DFT results

Within DFT-LDA, the PtS2 (top)/H-MoTe2 (bottom) bilayer with antiparallel alignment and AbA AcB stacking (stacking sequence read from the bottom up, capital letters denote anions, lattice-matched by strain) (remark: not checked against measurements) is found to have a total energy referenced to the AbA BaC-stacked structure of 94.97 meV per unit cell, an interlayer spacing d (between the facing atomic planes) of 3.838 angstrom and a Δφ (electrostatic potential in vacuum, above minus below) of -149.4 mV.